[rMS-RPBEl] YMn2GeSi (I4mm): density of states N(E) averaged over approximately EF ± 0.2 eV = 0.541 states/eV per atom, spin polarization P close to the Fermi level = -38.80 %, largest atomic spin magnetic moment = 2.311 Bohr magnetons
[r2SCAN+SOC] CaMgIn (#129), P = 2 GPa (remark: doubtful): density of states N(E) averaged over approximately EF ± 0.2 eV = 0.355 states/eV per atom
[DFT-HSE06] MoP2 (#12): density of states N(E) averaged over approximately EF ± 0.2 eV = 0.122 states/eV per atom, Voigt–Reuss–Hill shear modulus = 137.0 GPa, VRH-averaged elastic modulus E = 335.8 GPa, Poisson's ratio (Voigt–Reuss–Hill average) = 0.226, longitudinal acoustic velocity (polycrystalline average) = 7.948 km s⁻¹, transverse acoustic velocity vT in polycrystalline form = 4.731 km s⁻¹
[optB88-vdW] ScRuCo2C (#123), biaxially strained by -2% in the (001) plane: density of states N(E) averaged over approximately EF ± 0.2 eV = 0.450 states/eV per atom, spin polarization P close to the Fermi level = -32.68 %, largest atomic spin magnetic moment = 0.499 Bohr magnetons, E(ε) − E(0) = 14.62 meV per atom, ⟨σ∥⟩ (tension positive) = -10.13 GPa
[DFT-r2SCAN] rutile-type IrO2, +3% strain along the [001] axis, no transverse cell relaxation: density of states N(E) averaged over approximately EF ± 0.2 eV = 0.494 states/eV per atom, Drude ħω_p (rms average over x, y and z) = 3.796 eV, unscreened plasma energy in the basal plane = 4.070 eV, intraband plasma frequency ωp (E ∥ c) = 3.178 eV, directionally averaged resistivity–mean free path product = 12.20 10⁻¹⁶ Ω m², basal-plane ρλ = 11.04 10⁻¹⁶ Ω m²
[DFT-HSE06] TaW2MoAs4 (#25): density of states N(E) averaged over approximately EF ± 0.2 eV = 0.415 states/eV per atom
[DFT-PBEsol] MoIr3 (#194) (remark: doubtful): density of states N(E) averaged over approximately EF ± 0.2 eV = 0.669 states/eV per atom
[DFT-PBEsol] Nb5Ag (#65), at the lattice parameters of Nb5Cu: density of states N(E) averaged over approximately EF ± 0.2 eV = 0.919 states/eV per atom
[HISS] CoNiCu (#99): density of states N(E) averaged over approximately EF ± 0.2 eV = 0.292 states/eV per atom, spin polarization P close to the Fermi level = -33.40 %, largest atomic spin magnetic moment = 2.336 Bohr magnetons
[LDA (VWN)] HfMoGe4 (#12): density of states N(E) averaged over approximately EF ± 0.2 eV = 0.318 states/eV per atom
[r2SCAN+SOC] IrPtGe (#216): density of states N(E) averaged over approximately EF ± 0.2 eV = 0.323 states/eV per atom
[DFT-HSE06] Ta3VMo2 (P4/mmm): density of states N(E) averaged over approximately EF ± 0.2 eV = 0.837 states/eV per atom
[DFT (LDA)] YSc2S3 (P-3m1): density of states N(E) averaged over approximately EF ± 0.2 eV = 0.460 states/eV per atom
[rVV10] CdGa2Te4 (R-3m): density of states N(E) averaged over approximately EF ± 0.2 eV = 0.265 states/eV per atom
[DFT-r2SCAN] NbCo4Al (#216): density of states N(E) averaged over approximately EF ± 0.2 eV = 1.169 states/eV per atom
[DFT-PBEsol] MnPbAl2 (#139): density of states N(E) averaged over approximately EF ± 0.2 eV = 0.439 states/eV per atom, average Fermi velocity = 6.401 10⁵ m/s, spin polarization P close to the Fermi level = 2.21 %, Voigt–Reuss–Hill shear modulus = 10.95 GPa, VRH-averaged elastic modulus E = 31.09 GPa, elastic stiffness constant C11 = 111.5 GPa
[DFT-HSE06] Ta2NbGa2 (#127), at the lattice parameters of Ta2NbSi2: density of states N(E) averaged over approximately EF ± 0.2 eV = 0.273 states/eV per atom
[MS1] Hf2Ru (#164): density of states N(E) averaged over approximately EF ± 0.2 eV = 1.189 states/eV per atom
[AM05] MoV2C2 (#166): density of states N(E) averaged over approximately EF ± 0.2 eV = 0.750 states/eV per atom
[DFT-PBEsol] Nb2WZn (#123): density of states N(E) averaged over approximately EF ± 0.2 eV = 0.431 states/eV per atom, average Fermi velocity = 3.981 10⁵ m/s, Voigt–Reuss–Hill shear modulus = 84.65 GPa, VRH-averaged elastic modulus E = 222.1 GPa, elastic stiffness constant C11 = 319.0 GPa, elastic stiffness constant C12 = 156.0 GPa
[HISS] FeSb2 (#140), at the lattice parameters of FeBi2: density of states N(E) averaged over approximately EF ± 0.2 eV = 0.421 states/eV per atom, spin polarization P close to the Fermi level = 7.70 %, largest atomic spin magnetic moment = 3.526 Bohr magnetons
[rVV10+SOC] MnFe2Pt3 (#10), at the lattice parameters of MnFe2Ni3 (remark: doubtful): density of states N(E) averaged over approximately EF ± 0.2 eV = 1.223 states/eV per atom, largest atomic spin magnetic moment = 1.147 Bohr magnetons, maximum absolute local orbital moment = 0.063 Bohr magnetons
[DFT-HSE06] Ni3Cu (#139): density of states N(E) averaged over approximately EF ± 0.2 eV = 0.394 states/eV per atom, spin polarization P close to the Fermi level = -43.35 %, largest atomic spin magnetic moment = 0.929 Bohr magnetons
[DFT-PBEsol] Ba2CuO4 (I4/mmm), on the lattice of Ba2AgO4: density of states N(E) averaged over approximately EF ± 0.2 eV = 0.800 states/eV per atom